FeZr6Cl14 (Cmce) by r²SCAN+rVV10 => Fe phonon band center 327 cm⁻¹, Zr phonon band center 185 cm⁻¹, Cl phonon band center 182 cm⁻¹
BiMg2ZrO6 (R3) by r²SCAN => arithmetic mean of the phonon frequencies 336 cm⁻¹, Debye temperature from the mean lattice vibrational frequency 645 K, width of the largest phonon bandgap 45 cm⁻¹, energy of zero-point lattice vibrations 62.5 meV atom⁻¹, specific heat capacity at constant volume cV (T = 298 K) 0.444 J/(g K)
CoAsS (Pmn2_1) by r²SCAN => arithmetic mean of the phonon frequencies 267 cm⁻¹, Debye temperature from the mean lattice vibrational frequency 511 K, width of the largest phonon bandgap 0 cm⁻¹, energy of zero-point lattice vibrations 49.6 meV atom⁻¹, specific heat capacity at constant volume cV (T = 298 K) 0.390 J/(g K)
double perovskite Mn2FeSbO6 by r²SCAN+U => Mn phonon band center 181 cm⁻¹, Fe phonon band center 240 cm⁻¹, Sb phonon band center 240 cm⁻¹, O phonon band center 425 cm⁻¹
CdO (P63mc) by r²SCAN => Cd phonon band center 119 cm⁻¹, O phonon band center 390 cm⁻¹
ordered Mg0.5Cd0.5Te (R3m) by r²SCAN+rVV10 => Mg phonon band center 227 cm⁻¹, Cd phonon band center 95 cm⁻¹, Te phonon band center 100 cm⁻¹
SrFe4Sb12 (Im-3) by r²SCAN => Sr phonon band center 95 cm⁻¹, Fe phonon band center 227 cm⁻¹, Sb phonon band center 122 cm⁻¹
CsPrHgSe3 (Cmcm) by r²SCAN+rVV10 => Cs phonon band center 55 cm⁻¹, Pr phonon band center 100 cm⁻¹, Hg phonon band center 65 cm⁻¹, Se phonon band center 129 cm⁻¹